| Compound | Space group | Method | Elastic Debye temperature [K] |
|---|---|---|---|
| AlGa3In2Sb6 | #25 | PET-MAD-S 1.6 (machine-learned potential) | 229.2 |